An In atom (with a share of the trapped electrons; neighbours O at 2.10, 2.17, 2.31 and 2.33 Å; nearest metal Zn at 2.57 Å; 1.66 Å from the defect) at an O vacancy (charge 0; the missing O was bonded to 3 In and 1 Zn; nearest metals In at 1.7 Å, Zn at 1.7 Å, In at 2.3 Å, In at 2.6 Å and Ga at 3.6 Å) in amorphous InGaZnO4 was studied in r2SCAN (remark: a learned potential made the glass), where its defect-induced increase in the s-electron population of the atom's sphere equals 0.14.